First-principles data

According to PET-OMAD-S (machine-learned potential), a neutral vacancy on the platinum sublattice in RuPtAgAl (F-43m) (32-atom supercell, elemental reference states) has an E_f of 1.40 eV. According to PBEsol, the (110) face of MgNbZn2 (P4/mmm) (thickness t = 4.1 Å) has a vacuum work function of 3.64 eV. At the vdW-DF3-opt2 level, a two-dimensional (2D) nanosheet of AuHS (Aem2) (number of layers: 2) shows a cleaving energy of 0.36 J m⁻². At the TASK level, PrAsO4 (I41/a) shows a largest local magnetic moment (spin contribution) of 1.840 μ_B.